Q: What does r2SCAN+rVV10 give for the etch step (*NH)SiF2(CH3) + HCl(g) → *NH2 + SiClF2(CH3)(g) (HCl breaking the last Si-N back bond) on low-cristobalite SiO2(101) carrying 4.9 single silanol (≡Si–OH) sites per nm² (A_cell = 1.63 nm²) (remark: the saddle covers only a later part of the step)?
A: The calculated transition-state bandgap of the thin slab with surface states is 5.56 eV.

Q: What does HSE06-D3(BJ)//r2SCAN+rVV10 give for the etch step (*Si)(*SiH)Si(OH)2 + H2O2(g) → (*Si)Si(OH)3 + *SiH(OH) (H2O2 breaking the Si-Si chain bond; once the site has reacted with 1 H2O) on Si(110) surface with each topmost Si atom bonded to one H atom (A_cell = 1.25 nm²) (remark: its k-points omit Γ, so the gap may be too wide)?
A: The calculated thin-slab bandgap (before the etch step, surface states included) is 2.48 eV, the position of the slab's highest filled level prior to reaction, with the vacuum level set to zero is -5.43 eV, the LUMO level of the slab before the etch step (E_vac = 0) is -2.95 eV, the calculated HOMO–LUMO gap of the thin slab after the step (including surface states, any gaseous product removed) is 2.50 eV, the slab HOMO energy vs. vacuum after reaction, with any gas-phase product removed is -5.43 eV and the lowest unoccupied energy level of the slab relative to vacuum after the reaction step and removal of any gaseous product is -2.93 eV.